CH3CH(CH3)OH* → CH3CH(CH3)O* + H* on the Si-terminated C54-TiSi2(111) surface by RPBE//rev-vdW-DF2 (remark: not checked against measurements) -> reaction energy (each species adsorbed separately) -0.52 eV
cubic Si in No. 227, (311) cleavage, interlayer spacing 0.41 Å at the cleavage plane by r2SCAN (remark: not checked against measurements) -> relaxed work of separation (both faces together, in the 1×1 cell) 3.57 J/m², rigid work of separation (both faces together, unrelaxed) 4.55 J/m², peak traction (in rigid separation) 29.3 GPa, opening at the peak traction 0.8 Å, rigid work of separation per broken bond 2.32 eV